Relaxed structures from a DFT study of In on P's site near the interface of Al2O3 on In-terminated InP(001)

They can include metastable forms and reference structures, such as a clean host or a free molecule. Learned potentials proposed many of the starting structures, and made any amorphous part.

A periodic cell (Al58H2In56O98P48), relaxed in r2SCAN:
262
Lattice="11.8136 0 0 0 11.8136 0 0.3338 0.4991 31.6408" pbc="T T T"
In 0.391 0.131 0.03
In 6.45 5.615 0.047
O 7.56 10.621 0.013
In 8.992 3.038 0.236
In 2.711 3.233 0.232
In 11.58 6.202 0.183
In 5.967 0.076 0.349
In 8.829 9.143 0.68
In 2.888 9.135 0.982
P 4.476 4.687 1.543
P 7.372 1.727 1.69
P 10.293 4.631 1.74
P 7.29 7.431 1.744
P 10.517 10.713 1.745
P 1.469 1.664 1.812
P 1.372 7.405 1.833
P 4.51 10.669 2.028
In 5.865 3.229 3.145
In 8.925 0.247 3.174
In 11.798 3.161 3.212
In 3.06 6.06 3.209
In 11.781 9.099 3.234
In 8.823 6.082 3.254
In 5.951 8.98 3.303
In 2.918 0.311 3.387
P 10.322 1.726 4.734
P 4.494 1.756 4.745
P 1.528 4.61 4.68
P 7.351 4.616 4.727
P 10.337 7.574 4.7
P 7.462 10.541 4.67
P 4.413 7.58 4.76
P 1.478 10.527 4.756
In 11.864 6.115 6.149
In 5.967 0.203 6.158
In 11.807 0.226 6.187
In 2.98 3.183 6.22
In 8.852 3.177 6.213
In 5.923 6.116 6.214
In 2.962 9.083 6.232
In 8.899 9.075 6.189
P 1.496 1.69 7.671
P 7.405 1.679 7.691
P 4.449 4.653 7.701
P 10.37 4.658 7.654
P 1.489 7.591 7.683
P 7.408 7.612 7.671
P 4.471 10.568 7.666
P 10.356 10.553 7.681
In 2.985 0.225 9.146
In 11.837 3.177 9.142
In 8.906 6.144 9.134
In 8.894 0.216 9.164
In 5.937 3.175 9.158
In 2.977 6.131 9.161
In 5.934 9.088 9.152
In 11.831 9.079 9.152
P 4.454 1.709 10.633
P 10.38 1.693 10.639
P 1.482 4.674 10.63
P 7.429 4.671 10.617
P 4.474 7.59 10.634
P 10.375 7.599 10.647
P 1.488 10.57 10.624
P 7.416 10.553 10.64
In 11.842 0.218 12.147
In 5.969 0.259 12.098
In 2.969 3.204 12.082
In 8.92 3.21 12.086
In 5.974 6.14 12.13
In 2.953 9.057 12.057
In 8.891 9.071 12.111
In 11.843 6.133 12.151
P 4.451 10.537 13.471
P 1.486 1.773 13.583
P 7.45 1.763 13.564
P 10.382 4.639 13.636
P 4.467 4.651 13.573
P 1.502 7.636 13.623
P 7.48 7.58 13.641
P 10.331 10.546 13.614
In 3.021 0.245 14.902
In 2.994 6.119 15.042
In 5.981 9.171 14.965
In 8.908 0.299 15.067
In 5.931 3.178 15.064
In 11.756 9.032 15.117
In 11.834 3.188 15.174
In 8.936 6.072 15.172
P 4.628 1.47 16.443
P 4.6 7.589 16.44
P 1.4 10.742 16.371
P 7.277 10.765 16.471
P 7.409 4.575 16.642
P 1.556 4.702 16.589
P 10.4 1.645 16.663
P 10.477 7.45 16.742
In 2.957 9.12 17.449
In 3.039 2.938 17.647
In 8.814 9.127 17.56
In 6.314 6.447 17.965
In 0.325 0.429 18.194
In 8.834 2.994 18.165
In 0.448 6.168 18.449
O 1.476 7.951 18.366
In 6.035 0.352 18.453
O 7.287 8.118 18.621
O 1.502 2.033 18.783
O 7.774 1.398 19.141
O 4.429 3.316 19.147
H 9.606 4.079 19.272
O 2.646 10.154 19.307
O 8.604 10.244 19.383
O 4.293 0.68 19.746
O 3.378 6.001 19.662
Al 1.282 8.999 19.751
O 5.605 10.245 19.818
O 0.691 4.61 19.906
Al 7.116 9.306 19.939
Al 4.587 4.821 19.989
O 6.066 5.821 19.972
O 11.383 9.344 20
O 11.526 11.789 20.121
Al 1.098 2.926 20.235
Al 10.079 10.669 20.344
Al 3.947 10.845 20.317
O 11.701 6.958 20.643
Al 4.349 2.23 20.734
Al 7.941 1.412 20.952
O 11.38 2.479 20.99
O 6.225 2.164 21.115
Al 3.069 6.815 21.135
O 2.24 8.33 21.099
O 2.573 2.942 21.225
O 9.504 0.458 21.346
Al 0.426 5.506 21.395
O 7.135 8.242 21.408
Al 6.18 6.717 21.538
Al 10.931 8.348 21.515
O 4.739 4.015 21.577
O 8.502 3.064 21.682
O 9.538 9.574 21.65
Al 11.339 0.819 21.817
O 3.155 10.651 21.985
Al 10.228 3.266 22.121
Al 6.663 3.672 22.108
O 2.094 5.657 22.129
O 4.52 6.93 22.143
O 7.272 11.938 22.127
O 4.24 1.173 22.331
O 10.903 4.891 22.395
O 1.209 0.908 22.545
O 6.905 5.439 22.546
Al 3.043 4.079 22.592
Al 2.132 9.262 22.622
O 9.824 7.392 22.651
Al 8.433 8.577 22.713
O 0.314 9.069 22.684
Al 5.92 1.071 22.783
Al 8.913 11.503 23.018
Al 2.822 12.138 22.994
O 10.805 11.475 23.241
O 10.937 2.284 23.425
O 6.465 2.677 23.557
Al 10.239 6.021 23.648
O 1.574 3.731 23.762
O 4.127 4.775 23.849
O 2.857 8.118 23.793
O 8.494 9.979 23.904
Al 1.002 2.041 23.958
Al 3.783 6.58 23.954
Al 11.746 10.233 23.989
O 7.564 7.696 24.061
O 8.76 1.114 24.154
Al 7.271 5.983 24.228
O 1.766 10.358 24.232
O 8.929 5.165 24.434
O 6.082 0.434 24.547
O 2.745 1.273 24.523
O 11.711 6.368 24.586
Al 7.258 1.74 24.796
Al 1.152 5.095 24.881
O 5.24 6.813 24.93
Al 10.243 1.611 25.083
Al 8.148 8.943 25.34
Al 2.388 9.008 25.255
O 12.025 1.418 25.41
Al 5 4.696 25.396
O 6.765 4.781 25.425
O 2.6 5.932 25.398
O 10.974 9.552 25.414
O 6.325 9.574 25.641
O 9.435 7.557 25.776
O 10.163 3.294 25.95
Al 8.479 4.098 25.896
Al 11.37 7.77 25.884
Al 3.622 1.493 26.045
Al 5.98 11.263 26.007
O 4.535 3.076 26.115
Al 5.389 8.155 26.099
O 7.75 2.48 26.267
O 1.248 8.327 26.38
O 3.725 8.803 26.365
O 9.688 0.429 26.476
O 1.001 4.294 26.47
O 4.486 11.883 26.703
Al 10.269 10.495 26.904
Al 0.695 0.996 27.018
O 8.605 9.674 26.954
Al 2.613 5.119 27.139
O 4.506 5.408 27.073
Al 11.357 3.588 27.241
O 11.143 6.511 27.186
Al 9.385 6.58 27.241
O 12.048 11.179 27.236
O 2.327 1.525 27.293
O 6.594 7.509 27.315
O 8.684 4.992 27.442
O 6.842 12.067 27.363
Al 8.367 1.204 27.57
Al 2.614 8.144 27.769
Al 4.797 3.718 27.88
O 11.453 1.993 28.05
O 1.983 6.466 28.12
Al 5.588 6.353 28.321
Al 7.819 8.747 28.334
O 3.053 3.858 28.384
O 10.88 9.356 28.394
Al 5.307 0.472 28.478
Al 0.331 6.115 28.548
O 4.234 7.69 28.537
O 4.83 2.151 28.583
O 6.213 4.619 28.622
O 8.708 2.609 28.746
O 8.946 7.368 28.703
O 11.646 4.433 28.819
O 2.003 9.571 28.847
Al 0.391 10.401 28.789
Al 3.012 1.998 28.925
Al 7.937 4.184 28.914
O 6.422 9.712 28.973
O 9.043 12.004 29.01
O 3.636 12.004 29.287
Al 10.425 1.263 29.383
Al 10.159 8.315 29.706
Al 5.258 8.591 29.668
O 11.602 7.1 29.812
O 8.699 9.45 29.857
Al 7.769 10.993 29.866
O 11.655 11.748 29.864
O 6.346 12.154 29.94
O 6.099 7.051 29.992
Al 3.017 10.557 29.954
O 1.694 2.176 30.134
Al 0.492 3.475 30.178
O 8.125 4.754 30.625
O 10.842 2.472 30.738
O 4.19 9.458 30.712
H 4.248 2.919 30.886
O 1.235 4.715 31.204
O 2.059 10.869 31.385
O 10.455 8.305 31.486

A periodic cell (Al116H4In113O196P95, charge +4), relaxed in HSE06:
524
Lattice="11.8136 11.8136 0 -11.8136 11.8136 0 0.3338 0.4991 31.6408" pbc="T T T"
In -5.393 5.631 0.042
O 7.508 10.559 0.029
In -5.317 17.414 0.006
In 2.606 3.204 0.117
In -0.294 6.127 0.102
In -11.371 11.827 0.056
In -0.231 17.991 0.145
In -2.811 14.841 0.229
In 2.68 15.068 0.208
In -5.835 11.855 0.345
In 5.876 11.756 0.404
In -2.999 9.103 0.604
In 8.806 9.085 0.615
In -8.862 9.075 0.973
In 2.883 9.199 0.97
P 4.507 4.58 1.459
P 4.45 16.525 1.526
P 7.36 13.499 1.578
P 10.511 10.645 1.705
P -1.331 10.692 1.691
P -4.431 13.515 1.68
P -1.51 16.432 1.73
P 1.527 1.603 1.796
P -4.514 7.425 1.755
P 1.354 7.389 1.784
P 7.29 7.386 1.753
P 1.461 13.479 1.793
P 1.386 19.196 1.808
P -1.345 4.797 2.037
P -7.284 10.643 2.044
P 4.48 10.621 2.14
In -0.441 2.622 2.854
In 3.472 6.318 2.893
In 8.848 11.949 3.088
In -5.885 15.027 3.146
In 5.839 15.05 3.062
In -2.879 12.047 3.169
In -0.015 14.968 3.21
In -2.958 17.871 3.248
In 3.041 17.859 3.224
In -0.027 20.852 3.21
In 5.992 8.938 3.33
In -5.857 8.959 3.325
In -0.064 9.206 3.251
In -3.085 6.133 3.365
In -8.891 12.031 3.425
In 2.889 12.176 3.401
In 0.473 5.621 3.745
P -4.354 10.54 4.672
P 7.453 10.511 4.682
P -7.318 13.548 4.712
P -1.49 13.525 4.724
P 4.517 13.581 4.718
P -4.435 16.409 4.724
P 1.524 16.407 4.683
P 7.293 16.4 4.725
P -1.47 19.367 4.7
P -7.407 7.566 4.76
P 4.424 7.571 4.817
P -1.505 7.654 4.752
P 1.47 10.556 4.768
P 10.207 13.403 4.77
P 1.466 22.281 4.755
In -5.93 6.103 6.236
In 5.984 6.08 6.223
In 8.919 9.047 6.197
In 2.941 9.126 6.24
In 11.802 11.949 6.185
In -5.832 11.99 6.191
In 5.954 12.021 6.158
In -0.017 12.068 6.219
In -2.941 14.965 6.23
In 2.989 14.998 6.219
In 8.786 14.98 6.202
In 0.054 17.907 6.163
In -8.85 9.045 6.257
In -2.976 9.166 6.303
In -0.155 6.339 6.513
In -8.552 14.724 6.53
P 1.438 1.663 7.679
P -1.507 4.605 7.698
P -4.424 7.595 7.679
P 7.412 7.604 7.674
P 10.348 10.529 7.7
P -7.357 10.559 7.668
P -1.447 10.586 7.726
P 4.474 10.564 7.663
P -4.415 13.492 7.699
P 1.51 13.508 7.671
P 7.395 13.475 7.697
P -1.443 16.458 7.657
P 4.439 16.454 7.718
P 1.483 19.384 7.692
P 4.476 4.693 7.752
P 1.532 7.656 7.774
In -2.898 17.943 9.148
In 0.015 3.173 9.209
In -2.962 6.146 9.199
In -5.895 9.082 9.181
In -0.002 9.132 9.245
In 5.936 9.081 9.162
In -8.835 11.998 9.191
In -2.932 12.048 9.214
In 2.984 12.041 9.159
In 8.885 12.015 9.181
In -5.84 14.974 9.225
In 0.03 14.988 9.159
In 5.924 14.977 9.177
In 2.968 17.933 9.185
In 0.016 20.865 9.172
In 2.973 6.128 9.251
P -4.408 10.546 10.645
P 7.411 10.542 10.641
P -7.374 13.515 10.634
P 4.451 13.511 10.639
P 10.367 13.491 10.648
P -4.375 16.492 10.639
P 1.481 16.477 10.641
P 7.405 16.463 10.641
P 4.465 19.394 10.641
P 1.47 22.366 10.636
P 1.472 4.664 10.661
P -1.451 7.592 10.657
P 4.483 7.597 10.654
P 1.504 10.591 10.659
P -1.429 13.515 10.651
P -1.445 19.4 10.652
In 2.969 3.187 12.117
In -2.937 9.07 12.135
In 2.955 9.06 12.091
In 8.887 9.06 12.122
In -5.855 12.061 12.115
In 5.963 12.062 12.109
In -2.889 15.019 12.114
In 2.968 15.007 12.098
In 8.911 15.012 12.111
In 2.951 20.861 12.078
In 0.017 6.139 12.185
In 5.975 6.138 12.161
In 0.025 12.046 12.178
In 11.836 12.024 12.17
In 0.03 17.939 12.163
In 5.959 17.95 12.156
P -7.372 10.536 13.476
P 4.454 10.538 13.484
P 1.478 1.762 13.592
P -1.439 4.633 13.635
P 4.465 4.643 13.577
P -4.343 7.573 13.645
P 1.501 7.632 13.629
P 7.479 7.577 13.648
P -1.483 10.543 13.61
P 10.326 10.537 13.61
P -4.374 13.567 13.559
P 1.491 13.584 13.597
P 7.441 13.56 13.565
P -1.428 16.452 13.637
P 4.464 16.45 13.578
P 1.499 19.44 13.623
In -8.796 12.05 14.922
In 3.022 12.053 14.924
In -5.845 9.165 14.971
In 5.975 9.165 14.976
In 2.992 17.921 15.045
In 2.99 6.108 15.052
In -0.059 9.038 15.124
In -2.918 12.098 15.065
In 8.898 12.094 15.068
In -5.883 14.983 15.072
In 5.932 14.982 15.073
In -0.057 20.845 15.117
In 0.013 3.19 15.179
In -2.877 6.07 15.18
In 0.02 15.003 15.177
In -2.871 17.882 15.176
P 4.593 7.579 16.434
P 1.395 10.74 16.378
P -7.182 13.277 16.446
P 4.641 13.273 16.449
P 4.591 19.394 16.433
P 1.39 22.553 16.375
P -4.553 10.762 16.464
P 7.266 10.761 16.472
P 1.549 4.691 16.59
P -1.424 13.457 16.635
P 10.386 13.458 16.642
P -4.402 16.388 16.629
P 7.411 16.387 16.634
P 1.561 16.5 16.587
P -1.334 7.451 16.73
P -1.331 19.262 16.728
In 2.947 9.105 17.446
In 2.945 20.92 17.441
In -3.018 9.112 17.544
In 8.803 9.109 17.545
In -8.778 14.74 17.652
In 3.049 14.74 17.655
In -5.509 6.438 17.961
In 6.309 6.436 17.958
In -2.992 14.789 18.147
In 0.307 0.449 18.173
In 0.307 12.262 18.173
In 8.815 14.787 18.158
O 1.472 7.944 18.366
In 0.459 17.972 18.436
O 1.473 19.754 18.36
In 0.455 6.165 18.455
In -5.775 12.152 18.461
In 6.038 12.152 18.469
O -4.541 8.11 18.602
O 7.277 8.107 18.6
O 1.489 2.036 18.779
O 1.497 13.846 18.767
O -4.052 13.207 19.136
O -7.399 15.127 19.148
O 7.759 13.205 19.154
O 4.43 15.113 19.154
H -2.226 4.039 19.276
O -9.146 10.129 19.296
O 2.676 10.125 19.301
H -2.22 15.862 19.259
O -3.198 10.216 19.363
O 8.617 10.212 19.368
O 3.368 5.993 19.67
O -7.509 12.489 19.744
O 3.378 17.791 19.659
Al 1.293 20.799 19.747
Al 1.298 8.991 19.753
O 5.627 10.25 19.813
O -6.19 10.253 19.809
O 4.311 12.482 19.759
O 0.676 4.603 19.906
Al -4.692 9.291 19.925
Al 7.123 9.288 19.922
O 0.686 16.415 19.892
Al 4.575 4.815 19.991
O -0.405 9.346 20.013
Al 4.586 16.617 19.995
O -5.762 17.631 19.957
O 6.062 17.62 19.957
O -0.411 21.156 20.007
O -0.306 11.789 20.083
O 11.502 11.788 20.084
Al 1.099 2.925 20.238
Al 1.104 14.734 20.226
Al 10.081 10.647 20.332
Al -1.73 10.65 20.329
Al -7.857 10.839 20.307
Al 3.962 10.833 20.318
O -0.11 6.95 20.634
O -0.108 18.762 20.629
Al -7.462 14.042 20.73
Al 4.359 14.033 20.743
Al -3.868 13.225 20.946
O -0.424 2.466 21.012
Al 7.944 13.221 20.965
O -0.42 14.279 20.99
Al 3.067 6.807 21.139
O 2.248 8.324 21.103
O -5.586 13.982 21.112
O 6.232 13.971 21.14
Al 3.068 18.611 21.123
O 2.256 20.133 21.089
O 2.574 2.94 21.226
O 2.577 14.742 21.217
O -2.308 12.261 21.334
O 9.505 12.258 21.348
Al 0.422 5.502 21.393
O -4.679 8.226 21.394
O 7.138 8.229 21.393
Al 0.427 17.31 21.377
Al -5.631 6.699 21.52
Al 6.18 6.708 21.522
Al -0.871 8.341 21.509
Al -0.873 20.151 21.503
O -2.271 9.554 21.628
O -7.075 15.826 21.577
O 4.742 15.813 21.582
O -2.267 21.375 21.643
O -3.302 14.872 21.672
O 8.509 14.867 21.695
Al -0.469 12.612 21.788
Al 11.342 12.604 21.779
O 3.159 10.649 21.982
O -8.662 10.658 21.972
Al -1.58 3.258 22.128
O 2.09 5.653 22.133
O 4.524 6.923 22.139
O -4.533 11.956 22.135
Al -1.577 15.065 22.11
Al -5.14 15.484 22.096
Al 6.675 15.475 22.119
O 2.09 17.459 22.122
O 4.522 18.716 22.125
O 7.289 11.954 22.167
O -7.567 12.992 22.328
O -0.914 4.887 22.395
O 4.253 12.983 22.35
O -0.904 16.693 22.384
O -10.612 12.718 22.538
O 1.21 12.71 22.54
O -4.899 17.249 22.531
O 6.908 17.245 22.543
Al 3.05 4.082 22.584
O -1.985 7.387 22.646
Al 2.138 9.26 22.62
Al 3.039 15.88 22.578
O -1.991 19.197 22.636
Al 2.146 21.071 22.605
Al -3.375 8.568 22.692
Al 8.436 8.569 22.697
O 0.322 9.057 22.686
O 0.328 20.867 22.669
Al -5.886 12.901 22.775
Al 5.931 12.892 22.806
Al -2.892 11.511 23.003
Al 8.927 11.498 23.02
Al -8.99 12.149 22.974
Al 2.825 12.136 22.988
O -1 11.471 23.218
O 10.82 11.472 23.228
O -0.877 14.104 23.429
O -0.89 2.315 23.464
Al -1.576 6.02 23.642
O -5.332 14.5 23.55
O 6.497 14.486 23.581
Al -1.574 17.825 23.62
O 1.574 15.531 23.747
O 1.585 3.73 23.76
O 4.13 4.783 23.847
O 2.868 8.114 23.79
O 4.118 16.57 23.845
O 2.881 19.925 23.767
Al 0.983 2.051 23.929
Al 3.799 6.585 23.934
O -3.307 9.979 23.876
O 8.5 9.969 23.893
Al 0.989 13.846 23.942
Al 3.789 18.376 23.919
Al -0.061 10.232 23.971
Al -0.054 22.032 23.957
O -4.243 7.702 24.059
O 7.557 7.696 24.053
Al -4.569 5.992 24.224
O 1.769 10.344 24.228
O -3.043 12.919 24.161
O 8.783 12.888 24.213
Al -4.522 17.791 24.207
O 1.768 22.146 24.225
O -2.876 16.985 24.433
O -2.888 5.179 24.453
O -9.073 13.075 24.518
O 2.742 13.063 24.529
O -0.097 6.362 24.576
O -5.734 12.273 24.553
O 6.097 12.258 24.597
O -0.122 18.185 24.578
Al 7.283 13.545 24.817
Al -4.541 13.562 24.782
Al 1.139 16.91 24.832
Al 1.173 5.104 24.86
O 5.231 6.813 24.948
O 5.267 18.612 24.878
Al -1.569 13.437 25.077
Al 10.245 13.438 25.108
Al 2.39 8.996 25.245
Al 2.393 20.787 25.227
Al 8.141 8.942 25.322
Al -3.646 8.961 25.31
O 2.575 17.757 25.349
O 0.212 1.445 25.408
O 2.615 5.931 25.404
O -0.825 9.562 25.408
O 0.208 13.247 25.411
Al -6.809 16.544 25.392
Al 4.993 16.485 25.376
O -5.042 16.612 25.419
O 6.756 16.579 25.415
O -0.839 21.361 25.386
O -5.476 9.596 25.619
O -2.362 7.582 25.747
O 6.326 9.586 25.666
O -2.397 19.39 25.788
Al -3.347 4.109 25.884
Al -0.435 7.774 25.853
Al -3.336 15.92 25.89
Al -0.453 19.579 25.866
O -1.666 3.286 26.009
Al -6.401 8.16 26.018
Al -5.821 11.28 26.002
Al -8.162 13.322 26.014
Al 3.619 13.296 26.043
O -1.661 15.112 25.952
Al 5.382 8.164 26.099
Al 6.004 11.274 26.054
O -7.277 14.916 26.121
O 4.522 14.883 26.124
O -4.063 14.299 26.261
O 7.769 14.29 26.302
O 3.74 20.568 26.333
O 1.25 8.32 26.377
O 3.719 8.807 26.37
O 0.979 16.128 26.434
O 1.248 20.15 26.376
O 1.021 4.302 26.459
O -2.118 12.253 26.485
O 9.701 12.264 26.58
O -7.31 11.905 26.708
Al 10.276 10.475 26.849
O 4.523 11.917 26.753
O -3.202 9.676 26.939
O 8.602 9.7 26.938
Al -1.539 10.501 26.884
Al 0.763 0.962 26.956
Al 0.684 12.817 27.011
O 4.452 17.237 27.018
Al 2.628 5.126 27.126
O 4.511 5.419 27.091
Al 2.579 16.936 27.075
Al -0.394 3.542 27.205
O -0.681 6.504 27.151
Al -2.428 6.6 27.192
O 0.219 11.19 27.24
Al -0.458 15.415 27.22
O -0.687 18.341 27.183
Al -2.443 18.407 27.24
O 0.262 22.977 27.19
O -5.265 7.533 27.303
O 6.576 7.542 27.346
O -9.454 13.344 27.272
O 2.325 13.313 27.296
O -3.188 5.037 27.413
O -4.968 12.074 27.372
O -3.135 16.815 27.444
O 6.865 12.057 27.452
Al -3.443 13.021 27.555
Al 8.346 13.066 27.633
Al 2.641 19.933 27.731
Al 2.604 8.144 27.758
Al -7.014 15.54 27.879
Al 4.727 15.559 27.865
O -0.283 1.943 28.039
O 1.978 6.458 28.12
O -0.346 13.831 28.057
O 1.987 18.276 28.082
Al 5.58 6.363 28.326
Al -4.002 8.749 28.302
Al 7.826 8.777 28.316
O 2.994 15.677 28.347
Al 5.494 18.227 28.291
O -0.916 21.143 28.32
O 3.05 3.862 28.391
O -0.932 9.352 28.397
Al 0.321 6.079 28.489
Al -6.504 12.305 28.469
Al 5.297 12.336 28.51
Al 0.339 17.945 28.519
O 4.218 7.705 28.555
O -6.982 13.982 28.607
O 4.807 14.01 28.62
O -5.598 16.441 28.633
O 6.07 16.532 28.634
O 4.211 19.519 28.575
O -2.884 7.366 28.663
O -3.088 14.42 28.742
O -2.88 19.205 28.707
Al 0.479 22.094 28.665
O -0.195 4.395 28.785
O 1.989 9.581 28.845
Al 0.376 10.412 28.782
O -0.174 16.27 28.801
O 2.078 21.355 28.822
Al -8.8 13.814 28.904
Al 2.989 13.826 28.911
O 8.312 14.551 28.9
Al -3.874 15.99 28.897
Al 7.774 16.233 28.857
O -5.367 9.729 28.965
O 6.454 9.71 29.048
O -2.781 12.008 29.013
O 9.061 12.179 29.151
O -8.186 12.016 29.282
O 3.639 12.021 29.32
Al 10.696 12.815 29.323
Al -1.409 13.098 29.358
Al -1.662 8.29 29.668
Al -6.531 8.612 29.658
Al 5.251 8.591 29.678
Al -1.632 20.131 29.663
O -0.242 7.042 29.767
O 8.777 9.536 29.806
Al -4.055 10.987 29.839
O -0.149 18.963 29.786
O 0.011 23.379 29.84
O -3.106 9.434 29.864
Al -8.764 10.554 29.949
Al 3.005 10.56 29.936
Al 7.748 11.009 29.872
O -0.168 11.762 29.861
O -5.482 12.152 29.948
O 6.065 7.044 30.017
O -5.702 7.085 29.989
O 6.338 12.187 29.991
O 1.683 2.168 30.142
Al 0.405 3.404 30.135
O 1.688 13.998 30.139
Al 0.479 15.293 30.141
O -1.017 2.31 30.618
O -3.759 4.801 30.603
O -3.682 16.547 30.624
O -7.575 9.481 30.717
O 4.177 9.467 30.726
O -0.979 14.294 30.73
H -7.581 14.775 30.863
H 4.233 14.806 30.865
In 8.724 14.62 30.99
O 1.101 4.642 31.218
O 1.209 16.527 31.191
O -9.674 10.835 31.418
O 2.042 10.861 31.38
O -1.375 8.226 31.465
O -1.425 20.027 31.454
O -3.932 11.09 31.637
In 0.724 12.468 31.633
